The (001) surface of La5B2N6 in C2/m (ending in N over La) was studied in r2SCAN, where its work function Φ equals 3.30 eV.
The (101) surface plane of LaMg4Rh intermetallic in Pmma (outermost layer Mg, subsurface La) was studied in r2SCAN, where its work function Φ equals 3.32 eV.
Within r2SCAN, the (100) surface of Eu3Ag2 in P4/mbm (ending in Eu over Ag) is found to have a work function Φ of 2.60 eV.
The (010) surface plane of scandium germanide Sc5Ge4 in Pnma (outermost layer Ge, subsurface Sc) was studied in r2SCAN, where its work function Φ equals 4.88 eV.
The (101) surface of Mg4Rh3Cu in I4/mmm (ending in half a plane of Cu over Mg) was studied in r2SCAN, where its work function Φ equals 4.00 eV.
Within r2SCAN, Heusler Pd2TiSn(100) surface in Fm-3m (outermost layer 2 Pd, subsurface TiSn) is found to have a work function Φ of 4.54 eV.
The (100) surface plane of ScPd2Pb intermetallic in Fm-3m (outermost layer half a layer of Pd, subsurface ScPb) was studied in r2SCAN, where its work function Φ equals 4.22 eV.
The (101) surface plane of plutonium copper silicide PuCu2Si2 in I4/mmm (outermost layer Cu, subsurface Si) was studied in r2SCAN, where its work function Φ equals 4.71 eV.
The (101) surface plane of BaCa3Zn2 intermetallic in P4mm (outermost layer Zn, subsurface BaCa) was studied in r2SCAN, where its work function Φ equals 2.87 eV.
hexagonal MnNiGe(0001) surface (outermost layer Mn, subsurface NiGe) was studied in r2SCAN, where its work function Φ equals 3.29 eV.
The (110) surface plane of scandium titanium nitride ScTi3N4 in Cmmm (outermost layer half a layer of ScTi, subsurface 2 N) was studied in r2SCAN, where its work function Φ equals 3.63 eV.
The (111) surface of TmRh3B in Pm-3m (ending in TmRh3 over B) was studied in r2SCAN, where its work function Φ equals 4.46 eV.
Within r2SCAN, the (0001) surface plane of zirconium tin sulfide Zr5Sn3S in P63/mcm (outermost layer Zr (out of Zr2S), subsurface Zr3Sn3) is found to have a work function Φ of 3.24 eV.
The (11-20) surface of Ag6CoF12 in R-3 (ending in Ag over F) was studied in r2SCAN, where its work function Φ equals 6.50 eV.
Within r2SCAN, the (01-11) surface plane of Li3PrBi2 intermetallic in P-3m1 (outermost layer Li, subsurface Li and Bi) is found to have a work function Φ of 2.54 eV.
The (001) surface plane of europium palladium silicide EuPd2Si2 in I4/mmm (outermost layer half a layer of Eu, subsurface Si) was studied in r2SCAN, where its work function Φ equals 2.31 eV.
Zr3NiPt2ZnAl2(010) surface in Amm2 (outermost layer half a layer of Al, subsurface ZrNiZn) was studied in r2SCAN, where its work function Φ equals 4.05 eV.
The (100) surface plane of yttrium rhodium copper silicide Y2Rh2CuSi3 in Amm2 (outermost layer YRhCuSi, subsurface YRhSi2) was studied in r2SCAN, where its work function Φ equals 3.96 eV.
The (110) surface of Mg in I4/mmm (ending in Mg over Mg) was studied in r2SCAN, where its work function Φ equals 3.82 eV. In the lab, Mg (P63/mmc) shows a work function of 3.68 eV (polycrystal, photoelectric).
Within r2SCAN, the (001) surface plane of aluminum titanium oxide Al2Ti7O15 in C2/m (outermost layer 2 O, subsurface Ti) is found to have a work function Φ of 3.18 eV.
The (010) surface plane of Na4AuTl intermetallic in Fmmm (outermost layer 3 Na, subsurface 2 Au) was studied in r2SCAN, where its work function Φ equals 2.52 eV.
The (111) surface plane of AgAuZn2 intermetallic in Fm-3m (outermost layer half a layer of Ag, subsurface Zn) was studied in r2SCAN, where its work function Φ equals 4.22 eV.
The (110) surface plane of SmPt4In intermetallic in F-43m (outermost layer 2 Pt, subsurface SmPt2In) was studied in r2SCAN, where its work function Φ equals 4.39 eV.
Nb7Co6 mu phase(01-12) surface (outermost layer NbCo2, subsurface Nb) was studied in r2SCAN, where its work function Φ equals 4.37 eV.
Within r2SCAN, the (001) surface plane of Ni5Pt intermetallic in C2/m (outermost layer Ni2Pt, subsurface 3 Ni) is found to have a work function Φ of 4.99 eV.
Within r²SCAN+rVV10, the (0001) surface plane of Ba4NiRhZn2 intermetallic in P-6m2 (outermost layer Ba, subsurface NiZn) is found to have a work function Φ of 2.50 eV.
SmSbTe(001) surface in P4/nmm (outermost layer Te, subsurface Sm) was studied in r²SCAN+rVV10, where its work function Φ equals 5.60 eV.
The (100) surface plane of CaMg4Sn2 intermetallic in P42/mnm (outermost layer half a layer of Ca, subsurface Mg) was studied in r2SCAN, where its work function Φ equals 3.36 eV.
The (001) surface plane of calcium zinc silicide Ca3Zn4Si4 in Immm (outermost layer Ca, subsurface Si) was studied in r2SCAN, where its work function Φ equals 2.27 eV.
NiAs-type AuSn(0001) surface (outermost layer half a layer of Sn, subsurface Au) was studied in r2SCAN, where its work function Φ equals 4.60 eV.
Within r2SCAN, the (101) surface plane of SrAg2 intermetallic in Imma (outermost layer 2 Ag, subsurface Sr) is found to have a work function Φ of 3.88 eV.
The (110) surface plane of Sm9Ga4 intermetallic in I4/m (outermost layer half a layer of Ga, subsurface Sm and Sm) was studied in r2SCAN, where its work function Φ equals 3.06 eV.